{"compound": "6-atom Re nanocluster on adsorbate-free beta-Si₃N₄(0001)", "system": "most stable structure located, not reacted with the substrate", "method": "DFT (PBEsol)", "remark": "the same calculation in r2SCAN+rVV10 missed its lab check; the surface is metastable, as it has a lower form", "binding energy per atom against isolated adatoms (positive if bound) [eV]": 0.68, "energy to detach one atom as an isolated adatom [eV]": 1.20, "energy per atom relative to the bulk metal [eV]": 1.77, "binding energy per atom against free atoms (positive if bound) [eV]": 7.01, "energy to split into adsorbed clusters of 3 and 3 atoms [eV]": -1.71}
{"compound": "adsorbed Sb 5-mer on clean rutile-type TiO₂(110)", "system": "most stable structure located, not reacted with the substrate", "method": "r2SCAN+rVV10", "remark": "this method missed its lab check; depends on the slab's thickness", "binding energy per atom against isolated adatoms (positive if bound) [eV]": 1.19, "energy to detach one atom as an isolated adatom [eV]": 1.30, "binding energy per atom against free atoms (positive if bound) [eV]": 2.50, "energy to split into adsorbed clusters of 3 and 2 atoms [eV]": 1.35}
{"compound": "a 6-atom Ta cluster on α-cristobalite SiO2(101) with 2.4 OSiMe3 and 2.4 OH per nm²", "system": "lowest form found, unreacted with the surface", "method": "rev-vdW-DF2", "remark": "the same calculation in r2SCAN+rVV10 missed its lab check; an atom lies within the surface; may include a change of the surface itself; rests on an intact structure that is metastable against reacting with the surface", "binding energy per atom against isolated adatoms (positive if bound) [eV]": 4.59, "energy to detach one atom as an isolated adatom [eV]": 5.25}
{"compound": "adsorbed indium cluster of 4 atoms on clean distorted cubic TaN(100)", "system": "most stable structure located, not reacted with the substrate", "method": "RPBE", "remark": "the same calculation in r2SCAN+rVV10 missed its lab check; a soft, vacancy-free slab, unlike the real crystal", "binding energy per atom against isolated adatoms (positive if bound) [eV]": 0.23, "energy to detach one atom as an isolated adatom [eV]": 0.27, "binding energy per atom against free atoms (positive if bound) [eV]": 1.87, "energy to split into adsorbed clusters of 2 and 2 atoms [eV]": 0.14}
{"compound": "Ir_3/m-ZrO₂(1̄11) (clean surface)", "system": "most stable structure located, not reacted with the substrate", "method": "DFT (PBEsol)", "remark": "the same calculation in r2SCAN+rVV10 missed its lab check; rests on an intact structure that is metastable against reacting with the surface", "binding energy per atom against isolated adatoms (positive if bound) [eV]": 1.65, "energy to detach one atom as an isolated adatom [eV]": 2.79, "energy per atom relative to the bulk metal [eV]": 2.93, "binding energy per atom against free atoms (positive if bound) [eV]": 5.44}
{"compound": "a 6-atom Ti cluster on bare GaN(10-10)", "system": "lowest form found, unreacted with the surface", "method": "HSE06+D3(BJ)//r2SCAN+rVV10", "remark": "the same calculation in r2SCAN+rVV10 missed its lab check; the intact adatom is only metastable; a larger cell may hold a lower, longer shape; rests on an intact structure that is metastable against reacting with the surface", "binding energy per atom against isolated adatoms (positive if bound) [eV]": 0.09}
{"compound": "cluster of 4 indium atoms on the molybdenum (110) surface with half a monolayer of oxygen ordered (2×1) in threefold hollow sites", "system": "most stable structure located, not reacted with the substrate", "method": "RPBE", "remark": "the same calculation in r2SCAN+rVV10 missed its lab check", "binding energy per atom against isolated adatoms (positive if bound) [eV]": -0.02, "energy to detach one atom as an isolated adatom [eV]": -0.12, "binding energy per atom against free atoms (positive if bound) [eV]": 2.02, "energy to split into adsorbed clusters of 2 and 2 atoms [eV]": -0.17}
{"compound": "a 4-atom Nb cluster on bare β-Mo2N(001)", "system": "lowest form found, unreacted with the surface", "method": "r2SCAN+rVV10", "remark": "this method missed its lab check; the slab's magnetism may be an artefact", "binding energy per atom against isolated adatoms (positive if bound) [eV]": 0.83, "energy per atom relative to the bulk metal [eV]": 0.84, "binding energy per atom against free atoms (positive if bound) [eV]": 5.92}
{"compound": "Sn_2/1T-HfS₂ (monolayer)", "system": "most stable structure located, not reacted with the substrate", "method": "HSE06+D3(BJ)//r2SCAN+rVV10", "remark": "the same calculation in r2SCAN+rVV10 missed its lab check; the program warned about an electronic state", "binding energy per atom against isolated adatoms (positive if bound) [eV]": 0.26, "energy to detach one atom as an isolated adatom [eV]": 0.52, "binding energy per atom against free atoms (positive if bound) [eV]": 2.19}
{"compound": "a 5-atom Sn cluster on W(110), with half a layer of O in threefold hollows (2×1)", "system": "lowest form found, unreacted with the surface", "method": "r2SCAN+rVV10", "remark": "this method missed its lab check; the flat form isn't level", "binding energy per atom against isolated adatoms (positive if bound) [eV]": -0.04, "binding energy per atom against free atoms (positive if bound) [eV]": 3.54, "energy to split into adsorbed clusters of 3 and 2 atoms [eV]": -0.24}
{"compound": "supported Mg_3 cluster on bare AlN(101̄0)", "system": "most stable structure located, not reacted with the substrate", "method": "r2SCAN+rVV10", "remark": "this method missed its lab check", "binding energy per atom against isolated adatoms (positive if bound) [eV]": 0.06, "energy per atom relative to the bulk metal [eV]": 0.22, "binding energy per atom against free atoms (positive if bound) [eV]": 1.60}
{"compound": "cluster of 2 Fe atoms on adsorbate-free tetragonal W₂N(001) isostructural with β-Mo₂N", "system": "putative ground state, reactive adsorption included", "method": "RPBE", "remark": "the same calculation in r2SCAN+rVV10 missed its lab check; it reacts with the surface, and a lower structure may well be missing; its magnetic state differs between methods; the surface is metastable, as it has a lower form", "binding energy per atom against isolated adatoms (positive if bound) [eV]": -0.11, "energy per atom relative to the bulk metal [eV]": 0.06, "binding energy per atom against free atoms (positive if bound) [eV]": 4.21}
{"compound": "a 6-atom Bi cluster on Al(111)", "system": "lowest form found, unreacted with the surface", "method": "RPBE", "remark": "the same calculation in r2SCAN+rVV10 missed its lab check", "binding energy per atom against isolated adatoms (positive if bound) [eV]": -0.18, "energy to detach one atom as an isolated adatom [eV]": -0.33, "binding energy per atom against free atoms (positive if bound) [eV]": 2.34, "energy to split into adsorbed clusters of 4 and 2 atoms [eV]": -0.20, "energy to split into adsorbed clusters of 3 and 3 atoms [eV]": -0.26}
{"compound": "Pt2/Rh(111)", "system": "most stable structure located, not reacted with the substrate", "method": "r2SCAN+rVV10", "remark": "this method missed its lab check; the slab's magnetism may be an artefact", "binding energy per atom against isolated adatoms (positive if bound) [eV]": 0.21, "energy to detach one atom as an isolated adatom [eV]": 0.42, "energy per atom relative to the bulk metal [eV]": 0.95, "binding energy per atom against free atoms (positive if bound) [eV]": 5.16}
{"compound": "iron cluster (n = 2) on a monolayer WS₂ support", "system": "most stable structure located, not reacted with the substrate", "method": "DFT (PBEsol)", "remark": "the same calculation in r2SCAN+rVV10 missed its lab check; rests on an intact structure that is metastable against reacting with the surface", "binding energy per atom against isolated adatoms (positive if bound) [eV]": 0.33, "energy to detach one atom as an isolated adatom [eV]": 0.65, "energy per atom relative to the bulk metal [eV]": 2.76, "binding energy per atom against free atoms (positive if bound) [eV]": 2.89}
{"compound": "supported Sn_4 cluster on bare TiC(100)", "system": "most stable structure located, not reacted with the substrate", "method": "DFT (PBEsol)", "remark": "the same calculation in r2SCAN+rVV10 missed its lab check", "binding energy per atom against isolated adatoms (positive if bound) [eV]": 0.97, "energy to detach one atom as an isolated adatom [eV]": 1.41, "energy to split into adsorbed clusters of 2 and 2 atoms [eV]": 1.34}
{"compound": "supported Pd_5 cluster on bare RuAl(110)", "system": "most stable structure located, not reacted with the substrate", "method": "RPBE", "remark": "the same calculation in r2SCAN+rVV10 missed its lab check", "binding energy per atom against isolated adatoms (positive if bound) [eV]": 0.08, "energy to detach one atom as an isolated adatom [eV]": 0.20, "binding energy per atom against free atoms (positive if bound) [eV]": 3.34, "energy to split into adsorbed clusters of 3 and 2 atoms [eV]": 0.33}
{"compound": "Zn2/Ti(0001)", "system": "most stable structure located, not reacted with the substrate", "method": "r2SCAN+rVV10", "remark": "this method missed its lab check; the slab's magnetism may be an artefact", "binding energy per atom against isolated adatoms (positive if bound) [eV]": 0.09, "energy to detach one atom as an isolated adatom [eV]": 0.18, "energy per atom relative to the bulk metal [eV]": -0.12, "binding energy per atom against free atoms (positive if bound) [eV]": 1.80}
{"compound": "supported Mg_2 cluster on bare ZrN(100)", "system": "most stable structure located, not reacted with the substrate", "method": "DFT (PBEsol)", "remark": "the same calculation in r2SCAN+rVV10 missed its lab check", "binding energy per atom against isolated adatoms (positive if bound) [eV]": 0.21, "energy to detach one atom as an isolated adatom [eV]": 0.43, "energy per atom relative to the bulk metal [eV]": 0.43, "binding energy per atom against free atoms (positive if bound) [eV]": 1.28}
{"compound": "supported Pd_2 cluster on bare TaC(100)", "system": "most stable structure located, not reacted with the substrate", "method": "r2SCAN+rVV10", "remark": "this method missed its lab check", "binding energy per atom against isolated adatoms (positive if bound) [eV]": 0.29, "energy to detach one atom as an isolated adatom [eV]": 0.59, "binding energy per atom against free atoms (positive if bound) [eV]": 3.92}
{"compound": "Sb_4/1T-SnS₂ (monolayer)", "system": "most stable structure located, not reacted with the substrate", "method": "r2SCAN+rVV10", "remark": "this method missed its lab check", "binding energy per atom against isolated adatoms (positive if bound) [eV]": 1.59, "energy to detach one atom as an isolated adatom [eV]": 2.51, "binding energy per atom against free atoms (positive if bound) [eV]": 2.39, "energy to split into adsorbed clusters of 2 and 2 atoms [eV]": 3.42}
{"compound": "Fe_3/NH-TiN(111) (full NH layer on the next N sites)", "system": "most stable structure located, not reacted with the substrate", "method": "r2SCAN+rVV10", "remark": "this method missed its lab check; rests on an intact structure that is metastable against reacting with the surface; an idealized termination", "binding energy per atom against isolated adatoms (positive if bound) [eV]": 0.16, "energy to detach one atom as an isolated adatom [eV]": 0.47, "energy per atom relative to the bulk metal [eV]": 1.85, "binding energy per atom against free atoms (positive if bound) [eV]": 3.03}
{"compound": "W_2 on bare La₂O₃(0001) (hexagonal phase)", "system": "most stable structure located, not reacted with the substrate", "method": "rev-vdW-DF2", "remark": "the same calculation in r2SCAN+rVV10 missed its lab check", "binding energy per atom against isolated adatoms (positive if bound) [eV]": 1.55, "energy to detach one atom as an isolated adatom [eV]": 3.10, "energy per atom relative to the bulk metal [eV]": 4.30, "binding energy per atom against free atoms (positive if bound) [eV]": 4.43}
{"compound": "supported W_3 cluster on bare IrO₂(110)", "system": "most stable structure located, not reacted with the substrate", "method": "r2SCAN+rVV10", "remark": "this method missed its lab check; may include a change of the surface itself; rests on an intact structure that is metastable against reacting with the surface; the thin slab distorts", "binding energy per atom against isolated adatoms (positive if bound) [eV]": 0.27, "energy to detach one atom as an isolated adatom [eV]": -0.07, "energy per atom relative to the bulk metal [eV]": 1.21, "binding energy per atom against free atoms (positive if bound) [eV]": 7.15}
{"compound": "Zn_2 cluster on H-terminated 4H-SiC(0001) (one H per top-layer Si atom)", "system": "most stable structure located, not reacted with the substrate", "method": "r2SCAN+rVV10", "remark": "this method missed its lab check", "binding energy per atom against isolated adatoms (positive if bound) [eV]": 0.07, "energy to detach one atom as an isolated adatom [eV]": 0.14, "energy per atom relative to the bulk metal [eV]": 1.53, "binding energy per atom against free atoms (positive if bound) [eV]": 0.16}
{"compound": "a 4-atom Mg cluster on monolayer 1T-PtSe2", "system": "lowest form found, unreacted with the surface", "method": "HSE06+D3(BJ)//r2SCAN+rVV10", "remark": "the same calculation in r2SCAN+rVV10 missed its lab check; rests on an intact structure that is metastable against reacting with the surface; the program warned about an electronic state; the flat form isn't level", "binding energy per atom against isolated adatoms (positive if bound) [eV]": 0.29, "binding energy per atom against free atoms (positive if bound) [eV]": 1.20, "energy to split into adsorbed clusters of 2 and 2 atoms [eV]": 0.95}
{"compound": "3-atom Cu cluster on the bare, p(2×2)-reconstructed Si(100) surface with buckled dimers", "system": "most stable structure located, not reacted with the substrate", "method": "rev-vdW-DF2", "remark": "the same calculation in r2SCAN+rVV10 missed its lab check; may include a change of the surface itself; an atom lies within the surface; includes the cost of raising sunken adatoms to the surface; the intact adatom is only metastable", "binding energy per atom against isolated adatoms (positive if bound) [eV]": 0.17, "energy to detach one atom as an isolated adatom [eV]": 0.40}
{"compound": "a 3-atom Bi cluster on bare GaAs(110)", "system": "lowest form found, unreacted with the surface", "method": "DFT (PBEsol)", "remark": "the same calculation in r2SCAN+rVV10 missed its lab check; a cluster changed between flat and heaped in this method", "binding energy per atom against isolated adatoms (positive if bound) [eV]": 0.47, "energy to detach one atom as an isolated adatom [eV]": 0.74, "binding energy per atom against free atoms (positive if bound) [eV]": 2.60}
{"compound": "supported Sn_3 cluster on bare RuO₂(110)", "system": "most stable structure located, not reacted with the substrate", "method": "RPBE", "remark": "the same calculation in r2SCAN+rVV10 missed its lab check; the slab's magnetism may be an artefact", "binding energy per atom against isolated adatoms (positive if bound) [eV]": -0.26, "binding energy per atom against free atoms (positive if bound) [eV]": 3.03}
{"compound": "cluster of 6 Sb atoms on pristine, unpassivated wurtzite ZnO(101̄0)", "system": "most stable structure located, not reacted with the substrate", "method": "HSE06+D3(BJ)//r2SCAN+rVV10", "remark": "the same calculation in r2SCAN+rVV10 missed its lab check; a larger cell may hold a lower, longer shape; the flat form isn't level", "binding energy per atom against isolated adatoms (positive if bound) [eV]": 1.10, "binding energy per atom against free atoms (positive if bound) [eV]": 2.97, "energy to split into adsorbed clusters of 4 and 2 atoms [eV]": 0.76}
{"compound": "Sn_5 cluster on Ru(0001) fully covered with H occupying the fcc hollow sites", "system": "most stable structure located, not reacted with the substrate", "method": "r2SCAN+rVV10", "remark": "this method missed its lab check; includes the adatoms' reaction with the surface's H", "binding energy per atom against isolated adatoms (positive if bound) [eV]": 0.02, "energy to detach one atom as an isolated adatom [eV]": -0.11}
{"compound": "a 3-atom Re cluster on monolayer MoTe2", "system": "lowest form found, unreacted with the surface", "method": "rev-vdW-DF2", "remark": "the same calculation in r2SCAN+rVV10 missed its lab check; an atom lies within the surface; includes the cost of raising sunken adatoms to the surface; rests on an intact structure that is metastable against reacting with the surface; a cluster changed between flat and heaped in this method; the flat form isn't level", "binding energy per atom against isolated adatoms (positive if bound) [eV]": -0.88, "energy to detach one atom as an isolated adatom [eV]": 0.52}